DFT results

Ca2RhZn (Amm2, #38) was studied in DFT (r2SCAN), where its elastic constant (C44) equals 26.3 GPa, its elastic constant (C55) equals 23.9 GPa and its elastic constant (C66) equals 28.4 GPa.